{"compound": "trigonal bismuth uranate", "space_group": "No. 164", "method": "DFT-HSE06", "calculated band gap [eV]": 2.68}